DFT results

When the Sc_Hf–Sc_Hf complex in HZO (Pc) (polar orthorhombic phase, Hf and Zr in alternate (001) planes, charge -1, spin 1/2, about C1 symmetry, nucleus: Zr with 7 O at 2.04 to 2.25 Å, 2.25 Å from the atom with the most spin) is calculated with PBEsol on HSE06 geometries (remark: this charge is never the stable one), the quadrupole coupling eQVzz/h of ⁹¹Zr is -27.4 MHz and the net spin on the atom (in its Voronoi cell) is -0.009 electrons.